| formula | symmetry | case | functional | E_vac − EF [eV] |
|---|---|---|---|---|
| Ni3AgSn2Bi | Cm | (0 1 0) surface plane, 8.3 Å thick film | LDA | 4.64 |